## Cu2MoBr6 in R-3
r²SCAN+rVV10 results
softest optical mode frequency at q = 0 (negative if unstable): 45.90 1/cm

## tetragonal PtRh2Ru in I-4m2, +1.5% strain along the [001] axis, no transverse cell relaxation
PET-OMat-S (machine-learned potential) results
E_strained − E_unstrained: 3.811 meV per atom
uniaxial stress σ (positive in tension): 5.589 GPa

## orthorhombic Ga5Hf3 in Pmmm
vdW-DF3-opt1 results
density of states N(E) averaged over approximately EF ± 0.2 eV: 0.470 states/eV per atom

## CsSiS3 in P-1, on the lattice of CsSiSe3
DFT (PBEsol) results
calculated direct gap Eg,dir: 2.340 eV

## monoclinic ordered In0.75Al0.25As0.25Sb0.75 in Cm
PET-OMAD-S+D3(BJ) (machine-learned potential) results
volume: 30.4 Å3/atom

## V4CrFe in P4/mmm, +1% biaxial strain in the (001) plane
WC results
density of states N(E) averaged over approximately EF ± 0.2 eV: 0.715 states/eV per atom

## 3R-InAgO2, -3% strain along the [11-20] axis, no transverse cell relaxation
DFT (r2SCAN) results
E_strained − E_unstrained: 7.906 meV per atom
uniaxial stress σ (positive in tension): -5.895 GPa

## monoclinic LaS2 in C2/m
hybrid DFT (HSE06) results
calculated energy gap: 2.75 eV

## tetragonal InB4P4Sb in I-4
PET-OMAD-S (machine-learned potential) results
Hill shear modulus: 82.98 GPa
E_VRH: 204.2 GPa
second-order elastic constant C11: 220.4 GPa
second-order elastic constant C12: 66.12 GPa
second-order elastic constant C13: 87.35 GPa
second-order elastic constant C33: 212.9 GPa

## trigonal HgPb3Se2Te2 in P3m1
AM05 results
me*: 0.10 m_0

## orthorhombic SiS in Cmc21, +3% biaxial strain parallel to (010)
HSE06+D3(BJ) results
remark: doubtful
calculated energy gap: 0.49 eV

## orthorhombic MoCr2Nb2Ta in Cmmm, +2.4% biaxial strain parallel to (010)
DFT (PBEsol) results
softest optical mode frequency at q = 0 (negative if unstable): 55.76 1/cm

## tetragonal Mg4PbSeTe4 in I4/mmm, at 2 GPa
hybrid DFT (HSE06) results
volume: 25.8 Å3/atom

## monoclinic Al2CdGeSbAs3 in Cm
DFT (LDA) results
remark: doubtful
me*: 0.07 m_0

## hexagonal YHBr2 in P63/mmc
rVV10 results
softest optical mode frequency at q = 0 (negative if unstable): 20.36 1/cm

## NaClF2 in P63/mmc
GAM results
volume: 17.5 Å3/atom

## orthorhombic ZnHg2SeTe2 in Imm2
SOGGA11 results
remark: without LO-TO splitting
ω_max(Γ): 173 1/cm

## Sb4SSe3Te2 in R3m
DFT (LDA) results
hole conductivity effective mass (directional harmonic mean): 0.912 m_0

## trigonal Ga2InN3 in P3m1, +2.4% biaxial strain parallel to (0001)
DFT (r2SCAN) results
ε⊥ (normal to the (0001) plane): -1.192 %

## NaCl-type AlAs
DFT (r2SCAN) results
ΔEf: -0.27 eV/atom
measured: AlAs (F-43m): formation enthalpy -27 kcal/mol

## Sc2Co3Ir3B4 in Cmmm
HSE03 results
calculated energy gap: 0.00 eV

## CuCrO2 in Cmcm, at 4.5 GPa
hybrid DFT (HSE06) results
calculated energy gap: 3.23 eV
measured: CuCrO2 (R-3m) at ambient pressure: band gap 3.2 eV

## orthorhombic Be2PN3 in Cmc21, at 2.5 GPa
DFT (PBEsol) results
remark: without LO-TO splitting
ω_max(Γ): 1023 1/cm

## NaAlGeO4 in I-4
hybrid DFT (HSE06) results
calculated energy gap: 5.97 eV

## monoclinic C3BrN in P21/m
SCAN+rVV10 results
volume: 17.9 Å3/atom

## tetragonal RbNaSe in P4/nmm
vdW-DF-cx results
ΔEf: -0.98 eV/atom

## tetragonal Fe3WSi2 in P4/mmm, under uniaxial strain of +1.5% in the [100] direction
DFT (PBEsol) results
remark: without LO-TO splitting
ω_max(Γ): 453 1/cm

## monoclinic CrK2OCl5 in Cm
DFT (PBEsol) results
remark: without LO-TO splitting
ω_max(Γ): 993 1/cm

## tetragonal CdSnSe2 in P-4m2
hybrid DFT (HSE06) results
remark: without LO-TO splitting
ω_max(Γ): 180 1/cm

## GaIn3As4 in P2/m
DFT (r2SCAN) results
density of states N(E) averaged over approximately EF ± 0.4 eV: 0.384 states/eV per atom
largest normal-mode wavenumber at the simulation cell's Brillouin-zone center: 192.2 1/cm

## tetragonal NbTiO4 in I-4m2
DFT (PBEsol) results
softest optical mode frequency at q = 0 (negative if unstable): 126.5 1/cm

## monoclinic ordered Mg0.25Cd0.75S0.75Se0.25 in Cm
optB88-vdW results
me*: 0.14 m_0